Calculated properties

HSE06+D3(BJ) run on HgPbBr₂I₂ in C2/m finished: computed Eg (direct) = 2.645 eV, harmonic average of the effective mass of holes over crystal directions = 0.585 m_e
HSE06 run on Nb₃Ta₂HfN₆ in P6̄m2 finished: computed E_gap = 0.00 eV